First-principles data

DFT (r2SCAN) predicts that SrScCu$_{10}$ [#47] has a mean Bader basin volume (Sr) of 17.3 Å³, a mean Bader basin volume (Sc) of 11.8 Å³ and a mean Bader basin volume (Cu) of 14.7 Å³.
DFT (r2SCAN) gives Y$_{2}$MgCoC [#123] an interband ε2 (3 eV) of 12 and an interband ε2 (5 eV) of 5.0.
r²SCAN+rVV10 predicts that Ruddlesden–Popper Cs$_{2}$SnI$_{4}$ has a mean Bader basin volume (Cs) of 43.4 Å³, a mean Bader basin volume (Sn) of 23.4 Å³ and a mean Bader basin volume (I) of 55.6 Å³.
DFT (r2SCAN) gives Au$_{8}$SnSb$_{2}$ [#2] an electrons per atom (filled shells, Sb 5s) of 1.9, a band centre from the Fermi level (filled shells, Sb 5s) of -9.42 eV, an electrons per atom (filled shells, Sb 5p) of 3.4 and a band centre from the Fermi level (filled shells, Sb 5p) of -3.86 eV.
DFT (r2SCAN) gives TaMo2Si6 [C222] (remark: metallic, and in good metals electrons carry most of the heat) an electronic thermal conductivity by Wiedemann Franz at 300 K of 15 W/(m K), a bulk over shear modulus of 1.28, a longitudinal sound speed of 7.69 km/s, a transverse sound speed of 4.76 km/s, a mean sound speed of 5.25 km/s, a Debye temperature of 653 K and a minimum lattice thermal conductivity of 1.7 W/(m K).
hybrid DFT (HSE06) predicts that CuRhF6 [R-3] has a theoretical band gap of 1.1 eV.
DFT (r2SCAN) gives ordered ZrAs$_{0.75}$P$_{0.25}$ [#166] a nearest neighbours (Zr–P) of 2.62 Å and a nearest neighbours (Zr–As) of 2.69 Å.
DFT (r2SCAN) gives Hf5Fe4Zn [P4/mmm] a states at the Fermi level per eV per atom of its element (Hf 5d) of 0.41, a states at the Fermi level per eV per atom of its element (Fe 3d) of 0.37 and a states at the Fermi level per eV per atom of its element (Zn 3d) of 0.017.